Calculated properties

compound, system, functional, remark, result
"methylated amorphous SiO2 (a model of SiOCH), with 2.8 Si-CH3 and 1.4 OH per nm²", "reaction AsH3 → AsH2* + H* (with the H going to the surface's O, opening one of the surface's Si-O bonds), 1.45 nm² cell", r²SCAN+rVV10, this method missed its lab check on barriers; a lower path may exist; one patch of a glass that a learned potential made; the slab may have a lower form, activation energy from the adsorbed state 2.67 eV; apparent activation energy relative to the separated reactants 2.30 eV
(100) silicon with a 2×1 dimer reconstruction and every dimer atom singly H-terminated, "etch step (*Si)2(*SiH)SiF + HF(g) → (*Si)2SiF2 + *SiH2 (HF breaking the Si-Si dimer bond; doped with As; As in place of a subsurface Si, two bonds from the site), 1.18 nm² supercell", r²SCAN+rVV10, "this method missed its lab check on barriers; a state is metallic, and so sensitive to the k-mesh; for very heavy doping, and the dopant's effect is uncertain by about 0.1 eV", "activation barrier relative to the adsorbed reactants 1.49 eV; ETS (relative to separated reactants) 1.10 eV; Ea,rev 2.55 eV"